First-principles data

InAl2As3 [Pmn2_1], substitutional Pb impurity at the In site (Pb_In), 1 in 4
functional: PBEsol
remark: doubtful
substitutional energy: 1.2 eV

CdZn3SeTe3 [R3m], substitutional I impurity at the Te site (I_Te) (site 3 of 3), 1 in 12
functional: HSE06
remark: doubtful: it includes the strain energy of another functional's geometry
substitutional energy: 1.6 eV